## tetragonal Al2 Fe1 Hf2 Ir2 Mn1 in P-4m2
DFT (PBEsol) results
elastic constant C44: 112.1 GPa
Poisson's ratio (Voigt–Reuss–Hill average): 0.297
longitudinal wave speed c_L in a polycrystal: 5.136 km/s
polycrystalline transverse sound velocity: 2.761 km/s
Debye temperature Θ_D from the average sound velocity: 376.9 K